First-principles data

Formula & Symmetry & System & Theory & Remark & Result \\
\hline
K$_2$TlVSe$_4$ & I$\bar{4}$2m & -1% axial strain in the [001] direction & HSE & - & a-axis lattice constant 8.027 Å; lattice parameter c 7.719 Å; crystallographic density D$_x$ 4.337 g/cc; mean distance to the closest neighbouring atom 2.634 Å; distance from potassium to the closest atom in its first coordination shell 3.308 Å; maximum first-shell bond length around potassium 3.308 Å \\
Mg$_2$Hf$_2$GeO$_8$ & C2 & - & r²SCAN & - & volume 12 Å³ per atom \\
Nb$_3$Ru & Fm$\bar{3}$m & - & HISS & - & volume 16 Å³ per atom \\
Rb$_2$TiCl$_2$Br$_4$ & C2/m & - & GGA-PBEsol & - & ε(0) 11 \\
Hf$_2$In$_2$N & R$\bar{3}$m & - & r²SCAN & - & crystallographic density D$_x$ 10.70 g/cc; mean distance to the closest neighbouring atom 2.486 Å; a-axis lattice constant 3.249 Å; lattice parameter c 30.59 Å; Hf-site bond length averaged over the 3 nearest neighbours 2.251 Å \\
Ti$_2$V$_3$Ni & R$\bar{3}$m & - & PET-OMat-S (machine-learned potential) & - & elastic modulus C$_{44}$ 61.43 GPa; ν$_{VRH}$ 0.343; longitudinal acoustic velocity (polycrystalline average) 6.058 km s⁻¹; isotropic aggregate V$_S$ 2.960 km s⁻¹; elastic Debye temperature θ$_D$ 407.9 K \\
In3AlAs3Sb & Pm & - & SOGGA & - & incompressibility 56 GPa \\
CdSn$_2$Te$_2$Se & C2 & - & r²SCAN & - & volume 29 Å³ per atom \\
Sr$_5$MgS$_6$ & C2/m & - & PBEsol+D3(BJ) & - & calculated bandgap 2.5 eV \\
PbSnS$_3$ & C2/m & keeping the BaSnS$_3$ lattice & SevenNet-l3i5 (machine-learned potential) & without LO-TO splitting & highest phonon wavenumber at q = 0 (without LO–TO splitting) 323 cm^-1 \\
FeCu4S4 & I-42m & at 4.5 GPa & r²SCAN & - & frequency of the lowest Γ-point optical mode (negative values denote imaginary frequencies) 79.43 cm^-1 \\
LaCoH$_6$ & R$\bar{3}$m & -0.5% (0001) biaxial strain & GGA-PBEsol & - & ε(0) 28 \\